## monoclinic HfAgRbTe3 (P2_1/m)
HSE06 with spin-orbit coupling results
theoretical band-gap energy: 0.6 eV

## tetragonal β-Bi2O3
HSE06 with spin-orbit coupling results
theoretical band-gap energy: 2.4 eV
lab value: band gap = 2.58 eV (β, indirect)

## double perovskite OsInCa2O6
hybrid DFT (HSE06) results
theoretical band-gap energy: 2.4 eV

## trigonal PtCdSeO6 (P-31c)
hybrid DFT (HSE06) results
theoretical band-gap energy: 3.1 eV

## monoclinic P2Cl4 (P2_1/c)
an optimally tuned hybrid results
theoretical band-gap energy: 4.1 eV

## monoclinic AgCsP2O6 (P2_1/c)
DD-r2SCANH with spin-orbit coupling results
theoretical band-gap energy: 7.2 eV

## monoclinic Sr2GeS4 (P2_1/m)
hybrid DFT (HSE06) results
theoretical band-gap energy: 3.4 eV

## Zn2TeO5 (C2/c)
evGW0 results
theoretical band-gap energy: 3.9 eV